HSE06 + SOC gives a MgS/GaAs0.8125Sb0.1875 heterostructure, coherently strained to (110)-oriented GaAs a hole barrier from MgS into GaAs0.8125Sb0.1875 of -2.993 eV, a calculated band gap E_g of MgS of 4.532 eV and a calculated band gap E_g of GaAs0.8125Sb0.1875 of 1.042 eV.
a dielectric-dependent hybrid + SOC predicts that an Y0.5Bi0.5GaO3/SrSnO3 heterostructure, coherently strained to (001)-oriented PbTiO3 has a hole barrier from Y0.5Bi0.5GaO3 into SrSnO3 of 1.669 eV, a calculated band gap E_g of Y0.5Bi0.5GaO3 of 4.229 eV and a calculated band gap E_g of SrSnO3 of 4.632 eV.
a dielectric-dependent hybrid + SOC gives a β-Al0.25Ga1.75O3/β-Al1.25In0.5Ga0.25O3 heterostructure, coherently strained to (−201)-oriented β-Al0.25Ga1.75O3 (remark: this method failed a lab check: barrier for holes) a hole barrier from β-Al0.25Ga1.75O3 into β-Al1.25In0.5Ga0.25O3 of -0.144 eV.
a dielectric-dependent hybrid + SOC predicts that KTa0.5Nb0.5O3/SrHf0.25Ti0.75O3 on SrHf0.25Ti0.75O3(001) has a hole barrier from KTa0.5Nb0.5O3 into SrHf0.25Ti0.75O3 of -0.114 eV, a calculated band gap E_g of KTa0.5Nb0.5O3 of 3.337 eV and a calculated band gap E_g of SrHf0.25Ti0.75O3 of 3.691 eV.